At the HSE06 level, double perovskite Sr2NiTeO6 (C2/m) shows a max abs(m) in Ni atomic spheres of 1.73 Bohr magnetons.